DFT results

1. H-terminated Ge(100)-(2×1) (one H on each dimer atom) after adsorption of 18.8 O per nm², reaction H2O(g) → O(surface) + H2(g), lateral cell area of 1.28 nm²: rev-vdW-DF2//r2SCAN+rVV10 (remark: r2SCAN+rVV10 missed its lab check on metals; a rebuilt layer, which a real surface needn't reach) mean reaction energy between zero coverage and this coverage -0.15 eV